Computed values

Calculations on Co2VSiGe in Cmcm with HISS (remark: doubtful: the cells may be in different spin or electronic states, so their differences needn't come from the stated change) yield a net magnetization of 0.59 μB/atom.
With HSE06 hybrid DFT, we obtain for the neutral Sb_As defect in As1 Ga4 P2 Sb1 in Pm, No. 6 (supercell of 32 atoms) a computed largest spacing between adjacent energy levels near the Fermi level of 0.666 eV and a computed E_LUMO − E_HOMO of 0.666 eV.